Calculated properties

| compound | space group | case | method | remark | result | experiment |
|---|---|---|---|---|---|---|
| h-MgO | - | (0001) facet, 10.6 Å thick | MACE-MPA-0 (machine-learned potential) | - | surface energy 0.8 J/m^2 | MgO (Fm-3m): surface energy = 1.2 J/m² (298 K) |
| ScAuGe | P6_3mc | (11-20) facet, 8.6 Å thick | rev-vdW-DF2 | - | E_vac − E_CBM 4.3 eV | - |
| CdHgZnTe3 | Imm2 | (0 1 0) facet, 9.2 Å thick | DFT-LDA | - | theoretical min. direct gap 0.963 eV | - |
| matlockite-type PbFBr | - | two-dimensional crystal, 2 layers thick | HSE06@PBE | - | theoretical band gap 3.7 eV | - |
| BeTa3Ga | Cmmm | - | GGA-PBEsol | - | a-axis length 9.450 Å; unit cell dimension b 9.452 Å; unit cell dimension c 3.363 Å; density 13.74 g/cc; average distance from each atom to its closest neighbor 2.433 Å; nearest-neighbor distance averaged over Be atoms 2.160 Å | - |
| K6MnO4 | P6_3mc | - | GGA-PBEsol | - | a-axis length 8.488 Å; unit cell dimension c 6.531 Å | - |
| HfTa3C4 | Pm-3m | B substituting for C (next to 6 Ta), 1 in 16 | r²SCAN | - | a-axis length 4.510 Å; mean dopant–neighbour distance over the 6 closest atoms 2.251 Å; ΔV_atom/V_atom 0.468 % | - |
| ZnO | P4_2/mnm | neutral Zn-site vacancy, 32-atom supercell, Zn-rich conditions | MACE-MPA-0 (machine-learned potential) | - | E_f 4.1 eV | - |
| Si2CGe | P63mc | neutral Si vacancy (3-fold site), 32-atom cell, from the pure elements | PET-MAD-S 1.6 (machine-learned potential) | - | E_f 0.2 eV | - |
| GeSe2 | P3_121 | - | GGA-PBEsol | - | average volume per atom 26 Å^3/atom | - |
| Bi2Sb4Te9 | C2/m | two-dimensional crystal, 2 layers thick | DFT-LDA | - | theoretical band gap 0.4 eV | - |
| RuNiGeSi | P2_1 | (1 0 0) facet, 9.4 Å thick | GGA-PBE | - | WF 4.3 eV | - |
| zinc-blende ZnTe | - | (1 1 0) facet, 4.4 Å thick | WC | - | E_vac − E_CBM 3.0 eV | ZnTe (zincblende, F-43m): electron affinity = 3.53 eV |
| Y2Sc3N5 | Immm | (0 1 0) facet, 7.0 Å thick | GGA-PBE | - | E_vac − E_CBM 3.1 eV | - |
| K2Se3 | Cmc2_1 | (1 1 0) facet, 17.9 Å thick | r²SCAN+rVV10 | doubtful: it includes the strain energy of another functional's geometry | surface energy 0.3 J/m^2 | - |
| Al4P3As | Pm | Zn substituting for Al (site 4 of 4), 25% Zn | r²SCAN | - | a-axis length 6.452 Å; unit cell dimension b 3.845 Å; unit cell dimension c 6.745 Å; mean dopant–neighbour distance over the 4 closest atoms 2.392 Å; ΔV_atom/V_atom -0.650 % | - |
| ordered AlAs0.5Sb0.5 | Pmn2_1 | - | rSCAN | - | electron effective mass m* 0.36 m₀ | - |
| SrFe2HfO6 | R3 | - | mBJ | - | largest local spin magnetic moment μ_spin 4.027 μB | - |
| SnSi2 | Cm | - | GGA-PBEsol | - | θ_D from elastic constants 375.7 K | - |
| NbRuAl2 | I-4m2 | - | GGA-PBE | - | near-Fermi-level density of states (DOS, window half-width ≈ 0.2 eV) 0.531 states/eV per atom; mean magnitude of the group velocity on the Fermi surface 3.732 10⁵ m/s | - |
| AlSb | Cmc2_1 | biaxially strained by +1.2% in the (11-20) plane | GGA-PBEsol | - | theoretical largest E_g near the Fermi energy 0.822 eV; theoretical energy gap between occupied and unoccupied states 0.822 eV | unstrained AlSb (sphalerite, F-43m): band gap = 1.6 eV (298 K) |
| Ga3PAs2 | I-4m2 | (1 0 0) facet, 7.9 Å thick | GGA-PBEsol | - | average distance from each atom to its closest neighbor 2.387 Å; vertical distance between the film's topmost and bottommost nuclei 6.513 Å; shortest interatomic distance 2.325 Å | - |
| ordered PtS0.5Se1.5 | C2/m | two-dimensional crystal, 1 monolayer | PBE+D3(BJ) | - | enthalpy of formation -0.3 eV per atom | - |
| Na2TaNbO6 | R3 | - | r²SCAN | - | theoretical largest E_g near the Fermi energy 3.289 eV; theoretical energy gap between occupied and unoccupied states 3.289 eV | - |